Computed values

hexagonal La2O3 (space group P-3m1), Ni on La's site, charge +1, spin 2, about Cs symmetry, nucleus: La with 7 O at 2.35 to 2.79 Å, 3.93 Å from the atom with the most spin, mean of 2 alike; DD-PBE0 on HSE06 geometries (remark: a lower, rearranged state exists); Voronoi spin population of the atom 0.005 electrons
amorphous multicomponent oxide with In, Ga and Zn cations in a mole ratio of 1:1:2, O atom (neighbours Zn at 1.98 Å (which has 4 O), Zn at 1.99 Å (4 O), In at 2.18 Å (6 O), In at 2.18 Å (6 O)), defect-free, quenched sample 8, 1 eV broadening, energy scale calibrated to ZnO's measured peak; LAK with a full core hole on r2SCAN geometries (remark: not checked against measurements; a learned potential made the glass); X-ray absorption cross-section σ at O K-edge peak 1 of 2 1.00 Mb; maximum cross-section σ_max of O K-edge absorption peak 2 of 2 0.79 Mb
gas-phase adduct of Pt(CH3O)(CH3)(CO)2 with CH3OH preceding protonolysis to Pt(CH3O)2(CO)2 and CH4, singlet; ωB97X-D3(BJ); entropy difference ΔS vs. free reactants (298 K, 1 bar) -144.3 J/(mol K); q_Hirshfeld (first reactant fragment) 0.10 e
S/ZrSi2(021) (Si-terminated surface), axes c < a < b, 1.6 S atoms/nm², most stable site; rev-vdW-DF2; height of the sulfur atom over the uppermost atoms of the pristine surface 0.88 Å; distance from the sulfur atom to its nearest silicon neighbor 2.15 Å; distance from the sulfur atom to its nearest zirconium neighbor 2.64 Å; net Bader charge of S -1.11 e
rutile SnO2 (space group P42/mnm), Pd on Sn's site, net spin 1 μB at charge +1 and 0 μB at charge 0; HISS (remark: such barriers missed their lab check, and real ones can be far lower); classical electron capture barrier at charge +1 from the configuration coordinate diagram 0.93 eV; non-radiative electron-capture barrier by Marcus theory, starting from charge state +1 0.95 eV; classical hole-capture energy barrier from the crossing of the configuration-coordinate curves, initial charge 0 0.02 eV; Eb (Marcus), hole capture, q = 0 0.02 eV
SiH2Cl on Si-terminated Mo3Si(110) with a preadsorbed N(CH3)2 density of 3.7 × 10¹⁴ cm⁻², 1.35 nm² cell; r2SCAN+rVV10//rev-vdW-DF2 (remark: the same calculation in rev-vdW-DF2 missed its lab check on clean surfaces; the layer rearranges into a higher form than its reference, and a lower one may exist; the search may have missed a lower arrangement of the layer); formation energy E_f with respect to gaseous SiH4, HCl and H2 -1.78 eV; adsorption energy penalty vs. the clean surface (positive = weaker binding) 0.24 eV
tetragonal SrTiO3 (space group I4/mcm), Co on Ti's site, net spin 1 μB at charge 0 and 2 μB at charge -1, in a metastable form at charge -1; DD-r2SCAN + one-dimensional multiphonon theory with HSE06 coupling (remark: the spin is unsure; a lower electronic state was found; depends on the cell's size; may include a distortion of the host itself; from an extrapolated curve; depends on where the coupling is taken; such values missed their lab check badly, and real capture can be far faster); direct MPE electron capture cross section at 300 K (initial charge 0) 3.6e-18 cm²
wurtzite gallium mononitride (space group P6_3mc, #186), Mn-vacancy pair (MnGa–VN), charge +3, spin 2, about Cs symmetry, nucleus: Ga with 4 N at 1.92 to 1.99 Å, 3.13 Å from the atom with the most spin, mean of 2 alike; HSE06; Voronoi spin population of the atom 0.002 electrons; PAW-sphere s spin population of the atom 0.002 electrons
amorphous multicomponent oxide with In, Ga and Zn cations in a mole ratio of 5:1:6, In atom (with a share of the trapped electrons; neighbours O at 2.10, 2.14 and 2.22 Å; nearest metal In at 2.98 Å; 3.08 Å from the defect) at interstitial H (charge -1; as a hydroxyl; nearest metals In at 2.6 Å, In at 2.6 Å, In at 2.6 Å, Ga at 2.7 Å and Zn at 2.9 Å); r2SCAN (remark: not checked against measurements; a learned potential made the glass; it may ionize in a larger cell; metals trap two of the electrons, and in HSE06 such forms are almost never as stable as charge +1; includes a lasting rearrangement of the glass; without the cell's charged background, about 0.2 eV higher per unit of positive charge; with the core hole its sign may differ); initial-state In 1s core-level binding energy shift relative to the In average in the defect-free film 0.07 eV; initial-state In 1s core-level binding energy shift relative to the same atom in the defect-free structure -0.04 eV
amorphous In-Ga-Zn oxide (In:Ga:Zn = 3:2:1), Zn atom (bonded to 4 O; 3.75 Å from the defect) at an O vacancy (charge 0; the missing O was bonded to 1 In, 1 Ga and 1 Zn; nearest metals Zn at 1.6 Å, Ga at 1.6 Å, In at 2.2 Å, Ga at 3.2 Å and Ga at 3.7 Å); HSE06 on r2SCAN geometries (remark: such values missed their lab check; a learned potential made the glass); ⁶⁷Zn quadrupolar coupling constant C_Q -18.7 MHz
short-circuited TiC(111)/Zn0.67Mg0.33O(0001)/TiC(111) capacitor with a wurtzite film and C-terminated electrodes, 8 cation planes thick, ordered alloy with zigzag chains of the rarer cation, rock-salt TiC strained to fit the film, single domain, at the interface that the polarization points toward; r2SCAN+rVV10 (remark: not checked against measurements; the electrode is strained by up to 6.1%; an electrode reconstructed; an interface reacted; the film reconstructed here); areal density of Mg(film)–C(electrode) contacts 7.3 per nm²; minimum distance between Mg in the film and C in the electrode 2.23 Å; average Mg(film)–C(electrode) bond length 2.32 Å; areal density of Mg(film)–Ti(electrode) contacts 11.0 per nm²; minimum distance between Mg in the film and Ti in the electrode 3.01 Å; average Mg(film)–Ti(electrode) bond length 3.08 Å
a-MgAl2O4, one He atom, at one cell's bottleneck, in a ring of 3 Al, 1 Mg and 4 O atoms, centred 1.68 Å from the nearest atom of the undisturbed glass, closest contact He to Al 1.93 Å; r2SCAN on r2SCAN+rVV10 geometries (remark: not checked against measurements; a learned potential made the glass); percolation barrier for permeation through the glass, measured from the free gas 1.60 eV; diffusion barrier (highest point on the lowest-barrier path through the glass, relative to the lowest-energy site) 1.27 eV
bixbyite indium sesquioxide, Al-Zn pair (AlIn–ZnIn), charge 0, spin 1/2, on the In site with 6 O at a mean 2.18 Å and the In site with 6 O at a mean 2.19 Å, about C1 symmetry, nucleus: In with 6 O at 2.13 to 2.27 Å, 4.89 Å from the atom with the most spin; HSE06 (remark: a lower, rearranged state exists; the isotropic part lacks core polarization); smallest-magnitude principal component of the indium-115 hyperfine interaction -21.3 MHz; A(¹¹⁵In) principal value (second largest in magnitude) -23.9 MHz; A(¹¹⁵In) principal value (largest in magnitude) -24.1 MHz
one He atom on free-standing monolayer 1H-MoS2 with a vacancy of one Mo and all its six S neighbours, in its physisorption well; r2SCAN+rVV10; total magnetic moment μ_tot (spin contribution) 6 μB
CHF3 on hydroxylated wz-ZnO(0001) with 5.6 nm⁻² bridging OH, coverage 0.92 per nm², intact; RPBE-D3//r2SCAN+rVV10 (remark: not checked against measurements; the slab has an unscreened polarization field; a bond of the surface opens); adsorption energy (negative if bound) -0.38 eV
dissociation of adsorbed Si2H6 into 2 SiH3* on Si-terminated NiSi2(111) precovered with 7.8 CO nm⁻², 1.15 nm² cell; RPBE//rev-vdW-DF2 (remark: the layer has a lower arrangement that the search missed; counts from the reactant's rearranged layer; the top may be too high, as its layer is in a higher form than the reactant's; the layer is metastable); Ea,app (from the gas-phase reactant) 2.11 eV; transition-state energy relative to that on the clean surface, both referenced to the gas phase 0.85 eV
amorphous SiO2 with 4.1 Si-CH3 groups/nm², C atom (in a molecule with no bond to the surface; bonded to O and Co; one of 6 alike) of intact adsorbed dicobalt hexacarbonyl tert-butylacetylene, coverage 0.69 per nm²; r2SCAN ΔSCF on r2SCAN+rVV10 geometries (remark: not checked against measurements; one small patch, and a learned potential made the glass); initial-state part of the C 1s shift (relative to C bonded to O and Co in gaseous CCTBA, a mean over 6 such atoms) -0.39 eV
α-aluminium oxide, Mg-Y pair (MgAl–YAl), charge 0, spin 1/2, about C1 symmetry, nucleus: Al with 6 O at 1.85 to 1.96 Å, 1.96 Å from the atom with the most spin; r2SCAN on HSE06 geometries (remark: the isotropic part lacks core polarization); isotropic hyperfine parameter a for ²⁷Al -12.1 MHz; b(²⁷Al) = (A∥ − A_iso)/2 1.62 MHz
formation of SnCl and CH3Cl from SnCl2 and CH3 via gas-phase abstraction; PBE0-D3(BJ)//ωB97X-D3(BJ); enthalpy change of the reaction at 298 K 46.6 kJ mol⁻¹
ordered Hf0.5Zr0.5O2 (space group Pc, #7), Ta-H pair (Ta_Hf–H_i), an ordered alloy, in its lowest form at each charge; HSE06 (remark: not checked against measurements); formation energy relative to the unstrained crystal at -1.5% hydrostatic volume strain, charge -2, Fermi energy at the valence band edge 83 meV; formation energy relative to the unstrained crystal at +1.5% hydrostatic volume strain, charge -2, Fermi energy at the valence band edge -78 meV; formation enthalpy change of the defect in charge state -2 with -2% equibiaxial strain in the (001) plane, Fermi energy at the valence-band edge -36 meV; formation enthalpy change of the defect in charge state -2 with +2% equibiaxial strain in the (001) plane, Fermi energy at the valence-band edge -74 meV; change in defect formation energy at -1% strain under uniaxial stress along [100], charge state -2, Fermi level at the VBM -51 meV; change in defect formation energy at +1% strain under uniaxial stress along [100], charge state -2, Fermi level at the VBM 36 meV
GeO2/Ge(001) stack, Ge atom (bonded to 1 O at 1.77 Å and 2 Ge at 2.49 Å; 0.0 Å from the defect's centre; 0.8 Å into the Ge from the interface) at a Ge dangling bond (backed by two Ge and one O) (charge 0; spin moment 1 μB; 0.8 Å into the Ge from the interface) in a stack; HSE06 (remark: one small model of the interface); ground-state Ge partial charge from intrinsic atomic orbitals 0.56 e
a 4-layer stack of GaS in AbbA CaaC AccA CaaC stacking, sites lettered from the bottom, anions in capitals; rev-vdW-DF2 (remark: not checked against measurements); computed band gap Eg 1.76 eV
the reaction Rh(EtCp)(cod)* + O* → Rh(cod)* + cyclo[C(CH2CH3)(O)CHCHCHCH]* on Rh(111) precovered with 7.6 O per nm², 1.57 nm² cell, cod: 1,5-cyclooctadiene; harmonic transition-state theory on rev-vdW-DF2 (remark: this method missed its lab check on clean surfaces' barriers; includes a transfer of charge that depends on the cell, and is probably overstated; the layer has a lower arrangement that the search missed; the barrier may be too high, as the path starts above the reactants' lowest state; the layer rearranges into a higher form than its reference, and a lower one may exist; the search may have missed a lower arrangement of the layer; the barrier may be too low, as DFT didn't follow the whole path; a lower path may have been missed; DFT didn't follow the whole path; may be too fast, as any rise to the separated fragments isn't counted); log10 of the site-normalized forward rate constant in s⁻¹ at unit coverages, 200 °C -9.6; log10 of the site-normalized forward rate constant in s⁻¹ at unit coverages, 300 °C -5.7; log10 of the site-normalized forward rate constant in s⁻¹ at unit coverages, 400 °C -2.9
H interstitial in amorphous Sn-Zn-O (Sn:Zn = 1:1), mean over O sites bonded to 2 Sn + 2 Zn; r2SCAN (remark: a learned potential made the glass; not checked against measurements); ΔE_site relative to the average oxygen site (charge +1) 0.15 eV